Calculated properties

According to GGA-PBE, intermetallic IrPt2 [#71] (biaxially strained by +3% in the (001) plane, cell otherwise fixed) (remark: doubtful: the average over energy may be far from the value at the Fermi level itself, and can even change the other way) has a near-Fermi-level density of states (DOS, window half-width ≈ 0.2 eV) of 1.867 states/eV per atom.